When interstitial Be in MoC (P-6m2) is calculated with r²SCAN, the Bader charge of Be is 1.46 e, the magnetic moment of Be is 0 μB, the relaxation volume is 5.9 Å³ and the shortest Be-C distance is 1.71 Å.
We ran r²SCAN on beryllium-site boron in bromellite (BeO) (net charge -3 e) and found that its Bader charge of Be (one atom 3.0 Å from the defect's centre) is 1.72 e, its Bader charge of Be (one atom 3.2 Å from the defect's centre) is 1.72 e, its Bader charge of O (one atom 4.4 Å from the defect's centre) is -1.70 e and its Bader charge of O (one atom 5.0 Å from the defect's centre) is -1.69 e.
When Be on C's site in Ti2AlC (P63/mmc) is calculated with r²SCAN, the Bader charge of Be is -0.88 e, the magnetic moment of Be is 0 μB, the relaxation volume is 8.3 Å³ and the shortest Be-Ti distance is 2.23 Å.
We ran r²SCAN on gallium-site calcium adjacent to an interstitial beryllium atom in GaN (charge +1, atom: Be with 3 N at 1.59 to 1.67 Å and 5 Ga at 2.21 to 2.53 Å, part of the defect) and found that its Bader charge of Be (ground state) is 1.67 e.
We ran r²SCAN on vacancy-assisted beryllium migration in hexagonal WC (P6̄m2, No. 187) (substitutional on the W site, paired with V_W) and found that its Bader charge of Be (in the lowest state) is 1.65 e, its magnetic moment of Be (in the lowest state) is 0 μB, its relaxation volume (in the lowest state) is -3.6 Å³, its shortest Be-C distance (in the lowest state) is 1.84 Å and its shortest Be-W distance (in the lowest state) is 2.30 Å.
We ran r²SCAN on silicon-site beryllium adjacent to carbon-site fluorine in 4H-SiC (4H polytype, charge -1, on the C site with 4 Si at 1.89 Å and the Si site with 4 C at 1.89 to 1.90 Å, atom: Be with 3 C at 1.81 to 1.86 Å and 1 F at 1.93 Å, part of the defect) and found that its Bader charge of Be (ground state) is 1.65 e.
When Be on Ga's site next to a vacancy of O in beta-Ga2O3 (C2/m) (charge +1, on the O site with 3 Ga at 1.84 to 1.94 Å and the Ga site with 4 O at 1.84 to 1.87 Å, atom: Be with 3 O at 1.56 to 1.58 Å, part of the defect) is calculated with r²SCAN, the Bader charge of Be (ground state) is 1.72 e.